Simulation summary

When the (100) surface of Cs2MnF2Cl4 [I4/mmm] (6.9 Å film) is calculated with HSE06, the computed band gap is 2.34 eV.